{"formula": "β-Ca2SiO4", "sg": "P21/c", "experiment": "formation enthalpy -538 kcal/mol (β, single crystal, 298 K)", "xc": "r2SCAN meta-GGA", "ΔH_f [eV/atom]": -3.3}
{"formula": "MoZrN2", "sg": "#194", "case": "temperature: 300", "xc": "Boltzmann equation in the hybrid HSE06", "remark": "without scattering by electrons; metallic, and in good metals electrons carry most of the heat; the lattice part leaves out scattering by electrons, so may be too high", "HSE06-BTE ⟨κ_l⟩ at 300 K [W/mK]": 36.11, "HSE06 lattice thermal conductivity along the least conductive direction at 300 K [W/mK]": 15.2, "max-to-min anisotropy ratio of the phonon thermal conductivity at 300 K from HSE06 BTE calculations": 3.06}
{"formula": "Ga2AlTe3", "sg": "C2/m", "case": "temperature: 600, bands: hse06, carriers: holes, doping: 19", "xc": "r²SCAN's bands fitted to HSE06's (with spin-orbit coupling)", "band-gap energy of the bands employed, from HSE06 with spin-orbit coupling (SOC) [eV]": 1.96}
{"formula": "Al2Ni6Gd3", "sg": "#229", "xc": "r2SCAN meta-GGA", "magnetization M [μ_B/atom]": 2.0}
{"formula": "CuNaSe2", "sg": "#14", "case": "temperature: 600, bands: hse06, carriers: electrons, doping: 19", "xc": "perturbation theory (r²SCAN)", "high-frequency dielectric constant used as input to AMSET": 12.3}
{"formula": "SnTi2O6", "sg": "#162", "xc": "r2SCAN meta-GGA", "ε_inf": 5.64}
{"formula": "LaGe", "sg": "Cmcm", "case": "spin-orbit: if heavy", "xc": "r2SCAN meta-GGA", "ρ(300 K) for 8 nm × 8 nm wire (r2SCAN, SOC-corrected where applicable) [uOhm cm]": 57.2}
{"formula": "BeLuGe", "sg": "#187", "xc": "r²SCAN, from the Fermi surface", "average plasma frequency [eV]": 4.97}
{"formula": "TmRu2", "sg": "P63/mmc", "xc": "isotropic Eliashberg theory in PBEsol", "isotropic Eliashberg T_c [K]": 6.2}
{"formula": "2H-cuprous aluminate", "xc": "HSE06 hybrid DFT", "calculated direct gap E_g^dir [eV]": 3.94}
{"formula": "GaFe3Si2", "sg": "#191", "case": "(0001) surface", "xc": "r2SCAN meta-GGA", "γ_surf [J/m2]": 2.0}
{"formula": "MgNd2Sb4", "sg": "#115", "xc": "r2SCAN meta-GGA", "resistivity ρ at 300 K [uOhm cm]": 40}
{"formula": "willemite-type zinc germanate", "xc": "r2SCAN meta-GGA", "calculated Kane energy E_P of the lowest direct interband transition [eV]": 0.00}
{"formula": "La7Pt5", "sg": "C2/m", "xc": "phonons alone in r²SCAN, at 300 K", "electron λ_mfp (300 K, r2SCAN) [nm]": 2.5}
{"formula": "wurtz-stannite GaCd2AgS4", "xc": "HSE06 hybrid DFT", "ΔH_f [eV/atom]": -0.7}
{"formula": "Pm3CO2", "sg": "#15", "case": "(10-1) surface", "xc": "r2SCAN meta-GGA", "electron work function [eV]": 1.8}